{"formula": "Zr7Al3C9 (0001)", "sg": "P6_3/mmc, #194", "xc": "r2SCAN meta-GGA", "surface energy [J m-2]": 1.8}
{"formula": "Cu2ZnSiSe2S2 (101)", "sg": "C2, #5", "xc": "r2SCAN meta-GGA", "surface energy [J m-2]": 0.5}
{"formula": "TiTa3Si2", "sg": "Fmm2", "case": "(010) surface", "xc": "r2SCAN meta-GGA", "surface energy [J m-2]": 3.0}
{"formula": "V5Se4", "sg": "C2/m", "case": "(40-3) surface", "xc": "r2SCAN meta-GGA", "surface energy [J m-2]": 0.5}
{"formula": "Ba7CaW8O32 (102)", "sg": "I-4, #82", "xc": "r2SCAN meta-GGA", "surface energy [J m-2]": 0.5}
{"formula": "Rh5Pt4 (100)", "sg": "I4/mmm, #139", "xc": "r2SCAN meta-GGA", "surface energy [J m-2]": 2.4}
{"formula": "La2IrPd3Ge4 (104)", "sg": "P-4m2, #115", "xc": "r2SCAN meta-GGA", "surface energy [J m-2]": 1.0}
{"formula": "inverse spinel magnesium orthostannate (211)", "sg": "Imma, #74", "xc": "r2SCAN meta-GGA", "surface energy [J m-2]": 1.5}
{"formula": "Cu(IO3)2", "sg": "P21", "case": "(100) surface", "xc": "r2SCAN+U+rVV10", "surface energy [J m-2]": 0.6}
{"formula": "Ta3MoCo2", "sg": "Fmm2", "case": "(111) surface, no spin", "xc": "r2SCAN meta-GGA", "surface energy [J m-2]": 3.0}
{"formula": "Dy5Tl3 (10-12)", "sg": "P6_3/mcm, #193", "xc": "r2SCAN meta-GGA", "surface energy [J m-2]": 1.0}
{"formula": "Ca23GaSn4O32 (110)", "sg": "Cm, #8", "xc": "r2SCAN meta-GGA", "surface energy [J m-2]": 0.7}